First-principles data

Formula & Space group & Case & Method & Remark & Result \\
\hline
OH-terminated amorphous InGaZnO4 (6.9 OH nm⁻²) & - & band of the O-H stretch of hydrogen-bonded OH bonded to two Zn (one mode per cell) at the reacting site after the step O-H* + WF6 → O-WF5* + HF, supercell cross-section 1.2 nm² & rev-vdW-DF2 & such values missed their lab check in r2SCAN+rVV10; one small patch, and a learned potential made the glass; the product may have lower forms & harm. freq. 3553 cm-1 \\
SiH4/Si-terminated NbSi2(10-12) with an Cl precoverage of 9.1 nm⁻² & - & cell cross-section 1.53 nm^2 & RPBE//rev-vdW-DF2 & the same calculation in rev-vdW-DF2 missed its lab check on clean surfaces; the surface itself rearranges; an adsorbed state may be short-lived; the layer has a lower arrangement that the search missed; the search may have missed a lower arrangement of the layer; may include a further rebuilding of the surface; it binds differently on the clean surface & adsorption energy relative to that on the clean surface (positive = destabilized) 0.38 eV \\
rutile TiO2 & P42/mnm & Os on Ti's site, charge +2, spin 1, about C2h symmetry, nucleus: O with 1 Os at 1.90 Å and 2 Ti at 2.07 Å, 1.9 Å from the atom with the most spin, mean of 2 alike & PBEsol on HSE06 geometries & - & ¹⁷O A_iso 0.47 MHz; anisotropic ¹⁷O hyperfine coupling constant b (A∥ = a + 2b) -5.12 MHz; nuclear quadrupole coupling constant of ¹⁷O -2.75 MHz; Voronoi atomic spin population ρ 0.063 electrons \\
amorphous In-Zn-O with In:Zn = 5:1 & - & O atom (bonded to 3 In; 2.16 Å from the defect) at interstitial H (charge -1; as a hydroxyl; nearest metals In at 2.4 Å, Zn at 2.5 Å, In at 2.7 Å, In at 2.9 Å and In at 2.9 Å) & r2SCAN & not checked against measurements; a learned potential made the glass; it may ionize in a larger cell; metals trap two of the electrons, and in HSE06 such forms are almost never as stable as charge +1; without the cell's charged background, about 0.2 eV higher per unit of positive charge; with the core hole its sign may differ & O 1s XPS binding energy shift (initial-state approximation) referenced to the mean of all O sites in the defect-free film 0.16 eV; initial-state O 1s core-level binding energy shift relative to the same atom in the defect-free structure 0.29 eV \\
reaction Mo(cyclo[CCHCHCHCH])(Cp)* → Mo(Cp)* + cyclo[CCHCHCHCH]* on Mo(111) & - & - & r2SCAN+rVV10//rev-vdW-DF2 & this method puts whole depositions too far uphill; an adsorbate's ring lies on the surface, and has nearly left its metal & energy of reaction with all species adsorbed separately -0.34 eV \\
(101) surface of α-cristobalite (SiO2) with 4.9 Cl nm⁻² & - & one impact of a neutral 25 eV Ar atom, normal incidence, aim point 0.1 Å from the highest-lying Si, line–atom distances 0.79 Å (Cl, 1.9 Å above top) and 0.10 Å (Si, at top), 0 K slab, depth = distance below the highest host atom, negative when above & r2SCAN molecular dynamics & one trajectory, not a mean & rise in potential energy 357.5 fs into the simulation 10.50 eV \\
4H-SiC & No. 186 & complex of Al replacing Si and vanadium replacing Si, 4H polytype, charge -1, spin 1/2, on the hexagonal site of Si and the quasi-cubic site of Si, about Cs symmetry, nucleus: Al with 4 C at 1.97 to 2.00 Å, part of the defect, 3.09 Å from the atom with the most spin & PBEsol on HSE06 geometries & the isotropic part lacks core polarization & ²⁷Al isotropic hyperfine coupling constant -1.51 MHz; ²⁷Al dipolar hyperfine coupling b (A∥ = a_iso + 2b) -0.68 MHz \\
reaction Cu(Me-amd)* → Cu* + Me-amd* on Al-terminated θ-CuAl2(001) precovered with 6.2 C2H5 per nm² & - & 1.46 nm² cell, Me-amd: N,N'-dimethylacetamidinate & r2SCAN+rVV10//rev-vdW-DF2 & the same calculation in rev-vdW-DF2 missed its lab check on clean surfaces' barriers; the layer has a lower arrangement that the search missed; the barrier may be far too high, as the path may not begin at the reactant's lowest pose; the saddle has no imaginary mode on a rigid slab; the surface itself rearranges; the clean surface was searched harder than the layer & ETS(covered) − ETS(clean), both relative to the gas phase 1.59 eV \\